First-principles data

## bare a-InGaZnO4, N atom (in C10H30N5Ta; bonded to 2 C and Ta, and to Ga of the surface; one of 2 alike) of reacted Ta(NMe2)5 (split into C8H24N4Ta (on Ga and O) and C2H6N (on Ga)), surface coverage 0.86 nm⁻²
r2SCAN ΔSCF on r2SCAN+rVV10 geometries results
remark: its lab check passed, but had no case like this; one small patch, and a learned potential made the glass; other products may be lower
N 1s core ionization energy (relative to the vacuum level of the surface with no adsorbate, calibrated using one experimental peak): 404.23 eV

## α-cristobalite SiO2(101) surface with 2.4 OSi(CH3)3 and 2.4 OH groups per nm², surface C atom (bonded to 3 H, and to F of the adsorbate; 1.5 Å above the adsorbate-free surface's top heavy atom) beside reacted ClF3 (split into CH3Cl (with CH3 from the slab, with no bond to the surface), CH3F (with CH3 from the slab, with no bond to the surface) and 2 × F (on Si)), surface coverage 0.61 nm⁻²
r2SCAN ΔSCF on r2SCAN+rVV10 geometries results
remark: its lab check passed, but had no case like this; one of several forms of this termination; other products may be lower
C 1s core ionization energy (relative to the vacuum level of the surface with no adsorbate, calibrated using one experimental peak): 292.10 eV